First-principles data

| Compound | Space group | Theory | Result | experiment |
|---|---|---|---|---|
| monoclinic tin disulfide | No. 12 | HSE06+D3 | calculated E_g (direct) 1.68 eV; calculated fundamental gap including spin–orbit effects 1.61 eV; mass per unit volume 4.35 g/cm^3; formation energy with respect to competing phases 129 meV/atom | SnS2 (CdI2 type (C6), P-3m1): smallest direct gap = 2.88 eV (direct transition, optical absorption); SnS2 (hexagonal, P-3m1): band gap = 2.3 eV, density = 4.51 g/cm³ |
| orthorhombic zinc tin nitride | No. 26 | HSE | calculated E_g (direct) 1.35 eV; mass per unit volume 6.56 g/cm^3; formation energy with respect to competing phases 28 meV/atom | - |